DFT results

Ni$_{Hg}$ in cinnabar-type HgSe (sublattice concentration 1/12) was studied in MACE-MPA-0 (machine-learned potential) (remark: doubtful: it includes the strain energy of another functional's geometry), where its ΔE$_{sub}$ equals 0.73 eV.
Within DFT-HSE06, P substituting for Te (site 1 of 3) in Hg6SSe2Te3 in P1 (1 in 9) is found to have a ΔE$_{sub}$ of 1.37 eV.
Within DFT-HSE06, Hf$_{Zr}$ in tetragonal ZrGaAl$_{2}$ in P4/mmm, tetragonal (sublattice concentration 1/8) (remark: doubtful: it includes the strain energy of another functional's geometry) is found to have a ΔE$_{sub}$ of 0.45 eV.
Within DFT-HSE06, Zn$_{Si}$ (site 4 of 5) in trigonal SiC in P3m1, trigonal (sublattice concentration 1/20) is found to have a ΔE$_{sub}$ of 5.02 eV.
F$_{O}$ (site 4 of 4) in tetragonal Ba$_{2}$Nb$_{5}$O$_{9}$ in P4/mmm, tetragonal (sublattice concentration 1/18) was studied in BEEF-vdW (remark: doubtful: it includes the strain energy of another functional's geometry), where its ΔE$_{sub}$ equals 1.08 eV.
Within PET-OMat-S (machine-learned potential), Ga$_{Ge}$ in hexagonal BaNi$_{3}$Ge$_{2}$ in P6$_{3}$/mmc, hexagonal (sublattice concentration 1/12) is found to have a ΔE$_{sub}$ of 0.31 eV.
Within PET-OMat-S (machine-learned potential), Fe substituting for Mn in ScHfMn4 in F-43m (1 in 16) is found to have a ΔE$_{sub}$ of -0.04 eV.
Within PET-OMat-S (machine-learned potential), P$_{Te}$ (next to 2 V and 1 Zr) in a sheet of Zr$_{2}$VS$_{4}$Te$_{2}$ (sublattice concentration 1/6) is found to have a ΔE$_{sub}$ of 0.80 eV.
Al substituting for Si (site 7 of 8) in RuCoNi6Si8 in Pm (1 in 16) was studied in rev-vdW-DF2 (remark: doubtful: it includes the strain energy of another functional's geometry), where its ΔE$_{sub}$ equals -0.06 eV.
Zn$_{Cd}$ in orthorhombic MgCd$_{2}$O$_{3}$ in Cmc2$_{1}$, orthorhombic (sublattice concentration 1/12) was studied in DFT-r2SCAN (remark: doubtful: it includes the strain energy of another functional's geometry), where its ΔE$_{sub}$ equals -0.78 eV.
Within DFT-PBEsol, Mg$_{Bi}$ in cubic Cs$_{2}$AgBiBr$_{6}$ in Fm$\bar{3}$m, cubic (sublattice concentration 1/4) (remark: doubtful) is found to have a ΔE$_{sub}$ of -1.45 eV.
Within AM05, Sn$_{In}$ (4-fold site) in orthorhombic ScIn$_{2}$S$_{4}$ in Imma, orthorhombic (sublattice concentration 1/8) is found to have a ΔE$_{sub}$ of 0.27 eV.
Lu$_{Ba}$ in rhombohedral Ba$_{3}$NiO$_{4}$ in R$\bar{3}$c, rhombohedral (sublattice concentration 1/12) was studied in r2SCAN+rVV10, where its ΔE$_{sub}$ equals -1.10 eV.
S$_{O}$ (site 1 of 2) in monoclinic K$_{2}$Zn$_{3}$O$_{4}$ in C2/c, monoclinic (sublattice concentration 1/16) was studied in DFT-HSE06 (remark: doubtful: it includes the strain energy of another functional's geometry), where its ΔE$_{sub}$ equals 0.99 eV.
Within PET-MAD-S 1.6 (machine-learned potential), Bi substituting for Ge in hexagonal-diamond Ge in P63/mmc (1 in 48) is found to have a ΔE$_{sub}$ of 1.14 eV.
Within DFT (LDA), Si$_{Ge}$ in cubic Sc$_{4}$Ru$_{7}$Ge$_{6}$ in Im$\bar{3}$m, cubic (sublattice concentration 1/12) (remark: doubtful: it includes the strain energy of another functional's geometry) is found to have a ΔE$_{sub}$ of -0.40 eV.
Sc substituting for Nb in Nb3Rh in Pm-3n (1 in 24) was studied in PET-MAD-S 1.6 (machine-learned potential), where its ΔE$_{sub}$ equals 0.24 eV.
Zinc replacing boron in thallium(I) orthoborate in P6₃/m, #176 (substituted fraction x = 1/4) was studied in DFT-PBEsol, where its ΔE$_{sub}$ equals 4.24 eV.
Ta$_{Mo}$ (site 1 of 2) in alpha-NiMoO$_{4}$ in C2/m, monoclinic (sublattice concentration 1/4) was studied in r2SCAN+rVV10, where its ΔE$_{sub}$ equals -1.33 eV.
Se$_{S}$ (next to 2 La and 4 Y) in rhombohedral La$_{3}$Y$_{5}$S$_{8}$ in R$\bar{3}$m, rhombohedral (sublattice concentration 1/16) was studied in DFT-HSE06, where its ΔE$_{sub}$ equals 0.43 eV.
Te$_{Cl}$ (2-fold site) in monoclinic NbCl$_{3}$I in C2/m, monoclinic (sublattice concentration 1/18) was studied in WC (remark: doubtful: it includes the strain energy of another functional's geometry), where its ΔE$_{sub}$ equals 2.31 eV.
Sn$_{Zr}$ in Ruddlesden-Popper Ba$_{2}$ZrO$_{4}$ (sublattice concentration 1/5) was studied in DFT-r2SCAN, where its ΔE$_{sub}$ equals 5.36 eV.
P$_{S}$ (site 3 of 6) in trigonal TiSn$_{3}$S$_{6}$Te$_{2}$ in P3m1, trigonal (sublattice concentration 1/24) was studied in r2SCAN+D3(BJ)-ATM, where its ΔE$_{sub}$ equals 1.79 eV.
Au$_{Pt}$ in tetragonal SrPtGa$_{3}$ in I4mm, tetragonal (sublattice concentration 1/5) was studied in r2SCAN+SOC (remark: doubtful: it includes the strain energy of another functional's geometry), where its ΔE$_{sub}$ equals 0.66 eV.